Within DFT-PBE, the (001) cubic NbC surface (slab thickness = 17.9 Å) is found to have a γ$_{surf}$ of 1.41 J/m2. Measurements on NbC (Fm-3m) find a mean surface energy of 2.35 J/m².
the (010) orthorhombic ordered Sn$_{0.5}$Ge$_{0.5}$O$_{2}$ surface (No. 65) (slab thickness = 13.1 Å) was studied in DFT-PBEsol, where its γ$_{surf}$ equals 1.12 J/m2.
Within revPBE, the (010) monoclinic ordered GeS$_{0.5}$Te$_{0.5}$ surface (No. 8) (slab thickness = 4.0 Å) (remark: doubtful: it includes the strain energy of another functional's geometry) is found to have a γ$_{surf}$ of 0.09 J/m2.
the (010) orthorhombic HfMo surface (No. 65) (slab thickness = 7.4 Å) was studied in SevenNet-l3i5 (machine-learned potential), where its γ$_{surf}$ equals 1.20 J/m2.
the (11$\bar{2}$0) rhombohedral Si$_{2}$CGe surface (No. 160) (slab thickness = 3.4 Å) was studied in DFT-PBE, where its γ$_{surf}$ equals 0.43 J/m2.
A (101)-oriented surface of khatyrkite (Al$_{2}$Cu) (slab thickness = 9.4 Å) was studied in DFT-PBEsol, where its γ$_{surf}$ equals 1.32 J/m2.
Within PBE+D3(BJ), the (100) orthorhombic Cu$_{2}$GeSe$_{3}$ surface (slab thickness = 8.1 Å) (remark: doubtful: it includes the strain energy of another functional's geometry) is found to have a γ$_{surf}$ of 0.53 J/m2.
Within PBEsol+D3, the (010) surface of Al2Se3 (Cc) (6.7 Å film) (remark: doubtful: it includes the strain energy of another functional's geometry) is found to have a γ$_{surf}$ of 0.18 J/m2.
Within PET-OMAD-S (machine-learned potential), the (010) surface of CSi2 (C2/m) (4.8 Å film) is found to have a γ$_{surf}$ of 1.57 J/m2.
Within MACE-MPA-0+D3(BJ) (machine-learned potential), the (010) orthorhombic CaCl$_{2}$ surface (No. 58) (slab thickness = 16.0 Å) is found to have a γ$_{surf}$ of 0.39 J/m2.
Within SevenNet-0+D3(BJ) (machine-learned potential), the (11-20) surface of In2GaAlO6 (R-3) (5.3 Å film) is found to have a γ$_{surf}$ of 0.99 J/m2.
Within PET-MAD-S 1.6+D3(BJ) (machine-learned potential), the (11$\bar{2}$0) rhombohedral BiSb surface (No. 160) (slab thickness = 8.8 Å) is found to have a γ$_{surf}$ of 0.50 J/m2.
Within DFT-PBEsol, the (110) eta-AuSn$_{4}$ surface (No. 68) (slab thickness = 8.5 Å) is found to have a γ$_{surf}$ of 0.52 J/m2.
Within DFT-PBE, the Hg₃SSeTe(11-20) surface (P3m1, No. 156) (8.9 Å slab) is found to have a γ$_{surf}$ of 0.07 J/m2.
Within PET-OMat-S (machine-learned potential), the (010) orthorhombic VTaO$_{4}$ surface (No. 65) (slab thickness = 13.5 Å) is found to have a γ$_{surf}$ of 0.54 J/m2.
the (11$\bar{2}$0) hcp Ti surface (slab thickness = 7.3 Å) was studied in MEAM (force field), where its γ$_{surf}$ equals 2.35 J/m2. In the lab, Ti (P63/mmc) shows a mean surface energy of 1.7 J/m².
the (10$\bar{1}$0) hcp Ru surface (slab thickness = 11.6 Å) was studied in DFT-PBE, where its γ$_{surf}$ equals 2.99 J/m2.
Within DFT-PBE, the (100) orthorhombic TaW surface (No. 65) (slab thickness = 11.1 Å) (remark: doubtful: it includes the strain energy of another functional's geometry) is found to have a γ$_{surf}$ of 3.49 J/m2.
Within DFT (LDA), the (001) rock-salt InN surface (No. 225) (slab thickness = 11.6 Å) (remark: doubtful: it includes the strain energy of another functional's geometry) is found to have a γ$_{surf}$ of 1.07 J/m2.
the (110) rock-salt SnSb surface (slab thickness = 8.6 Å) was studied in DFT-PBE (remark: doubtful: it includes the strain energy of another functional's geometry), where its γ$_{surf}$ equals 0.22 J/m2.
Within AM05, the (11$\bar{2}$0) trigonal HgTiN$_{2}$ surface (No. 156) (slab thickness = 6.9 Å) is found to have a γ$_{surf}$ of 1.19 J/m2.
the (110) cubic InBi surface (No. 216) (slab thickness = 4.7 Å) was studied in DFT-PBEsol, where its γ$_{surf}$ equals 0.29 J/m2.
the (010) orthorhombic NiSi surface (No. 59) (slab thickness = 14.7 Å) was studied in DFT (LDA) (remark: doubtful: it includes the strain energy of another functional's geometry), where its γ$_{surf}$ equals 1.99 J/m2.
the (0001) alpha-Sc surface (slab thickness = 15.3 Å) was studied in PET-OMat-S (machine-learned potential), where its γ$_{surf}$ equals 1.07 J/m2.
the (110) tetragonal NbP surface (No. 109) (slab thickness = 3.5 Å) was studied in PET-OMat-S (machine-learned potential), where its γ$_{surf}$ equals 2.03 J/m2.
Within DFT-PBE, the (100) surface of Nb2GeSe (Imm2) (6.9 Å film) is found to have a γ$_{surf}$ of 1.76 J/m2.
the (11$\bar{2}$0) wurtzite InP surface (slab thickness = 8.4 Å) was studied in DFT-r2SCAN, where its γ$_{surf}$ equals 0.64 J/m2. Measurements on InP (F-43m) find a surface energy of 0.86 J/m² (single crystal, (110) face, indentation bend fracture).
the (101) tetragonal CuO surface (No. 131) (slab thickness = 10.1 Å) was studied in optB86b-vdW (remark: doubtful: it includes the strain energy of another functional's geometry), where its γ$_{surf}$ equals 0.89 J/m2.
the (001) monoclinic PdSb$_{2}$ surface (No. 15) (slab thickness = 6.0 Å) was studied in DFT-PBEsol, where its γ$_{surf}$ equals 0.83 J/m2.
Within DFT-PBE, the (11$\bar{2}$0) WC-type TaN surface (slab thickness = 5.9 Å) is found to have a γ$_{surf}$ of 3.00 J/m2.
Within DFT-PBE, the (010) orthorhombic ordered Ga$_{0.5}$Al$_{0.5}$Sb surface (No. 26) (slab thickness = 22.7 Å) is found to have a γ$_{surf}$ of 0.46 J/m2.
Within PBEsol+U, the (010) monoclinic TaVO$_{5}$ surface (No. 11) (slab thickness = 9.3 Å) is found to have a γ$_{surf}$ of 0.83 J/m2.